First-principles data

Formula & Symmetry & Case & Method & Remark & Result & experiment \\
\hline
scandium oxyorthosilicate & I4$_1$/amd & - & HSE06+BSE & - & binding energy E$_b$ of the lowest-energy direct exciton 0.740 eV; photon energy of the first optically allowed exciton resonance 3.879 eV; n$_{BSE}$(589 nm) 1.888 & Sc2SiO5 (monoclinic C2/c): refractive index 1.84 (single crystal, middle principal value) \\
K2S2O5 & P21/m & -2.25% biaxial strain in the (001) plane, other dimensions held & HSE06+BSE & - & binding energy E$_b$ of the lowest-energy direct exciton 2.087 eV; photon energy of the first optically allowed exciton resonance 2.953 eV; n$_{BSE}$(589 nm) 1.732 & - \\
ScCa2BiO6 & R3 & +3.38% shear strain between [0001] and [11-20] & G0W0+BSE & - & binding energy E$_b$ of the lowest-energy direct exciton 0.913 eV; photon energy of the first optically allowed exciton resonance 3.872 eV; n$_{BSE}$(589 nm) 2.090 & - \\
Mg2ScNbO6 & R3 & - & HSE06+BSE & - & binding energy E$_b$ of the lowest-energy direct exciton 1.070 eV; photon energy of the first optically allowed exciton resonance 4.445 eV; n$_{BSE}$(589 nm) 2.184 & - \\
KTlHfF$_6$ & P312 & - & HSE06+BSE & - & binding energy E$_b$ of the lowest-energy direct exciton 1.720 eV; photon energy of the first optically allowed exciton resonance 4.481 eV; n$_{BSE}$(589 nm) 1.683 & - \\
α-cristobalite germanium dioxide & - & - & HSE06+BSE & - & binding energy E$_b$ of the lowest-energy direct exciton 0.854 eV; n$_{BSE}$(589 nm) 1.762 & GeO2 (amorphous): refractive index 1.62 \\
ScAlB$_2$N$_4$ & Pm & - & G0W0+BSE & - & binding energy E$_b$ of the lowest-energy direct exciton 0.396 eV; n$_{BSE}$(589 nm) 2.385 & - \\
α-lithium aluminate & R-3m & - & G0W0+BSE & - & binding energy E$_b$ of the lowest-energy direct exciton 0.873 eV; photon energy of the first optically allowed exciton resonance 8.874 eV; n$_{BSE}$(589 nm) 1.771 & LiAlO2 (phase not stated): refractive index 1.624 (at 589 nm, in the basal plane) \\
RbYSSe & R3m & - & G0W0+BSE & - & binding energy E$_b$ of the lowest-energy direct exciton 0.538 eV; photon energy of the first optically allowed exciton resonance 3.823 eV; n$_{BSE}$(589 nm) 2.332 & - \\
La$_2$ScAlO$_6$ & R-3 & - & HSE06+BSE & doubtful & binding energy E$_b$ of the lowest-energy direct exciton 0.671 eV; photon energy of the first optically allowed exciton resonance 5.388 eV; n$_{BSE}$(589 nm) 2.118 & - \\
AlTaO4 & C2/c & - & HSE06+BSE & - & binding energy E$_b$ of the lowest-energy direct exciton 0.619 eV; photon energy of the first optically allowed exciton resonance 4.415 eV; n$_{BSE}$(589 nm) 2.278 & - \\
SrMgC$_2$O$_6$ & R-3 & - & HSE06+BSE & - & binding energy E$_b$ of the lowest-energy direct exciton 3.126 eV; photon energy of the first optically allowed exciton resonance 6.415 eV; n$_{BSE}$(589 nm) 1.704 & - \\
orthorhombic tridymite (silica) & C222$_1$ & +1.6% axial strain in the [100] direction & HSE06+BSE & - & binding energy E$_b$ of the lowest-energy direct exciton 1.352 eV; n$_{BSE}$(589 nm) 1.519 & unstrained SiO2 (amorphous, fused quartz): refractive index 1.46 (visible); unstrained SiO2 (α-quartz, P3121): exciton binding energy 0.6 eV (single crystal, approximate, absorption edge minus first exciton peak) \\
Li$_2$Mg$_2$AlGaO$_6$ & C2 & - & HSE06+BSE & - & binding energy E$_b$ of the lowest-energy direct exciton 0.584 eV; photon energy of the first optically allowed exciton resonance 5.452 eV; n$_{BSE}$(589 nm) 1.800 & - \\
LaO$_2$ & C2/m & - & HSE06+BSE & doubtful & binding energy E$_b$ of the lowest-energy direct exciton 1.988 eV; photon energy of the first optically allowed exciton resonance 3.804 eV; n$_{BSE}$(589 nm) 2.080 & - \\
cubic calcium fluoride & - & - & HSE06+BSE & - & binding energy E$_b$ of the lowest-energy direct exciton 1.223 eV; n$_{BSE}$(589 nm) 1.532 & exciton binding energy 1 eV (single crystal, from exciton peak to conduction band bottom, spectra accuracy about 0.6 eV, X-ray emission/quantum yield spectra), refractive index 1.43 (typical value) \\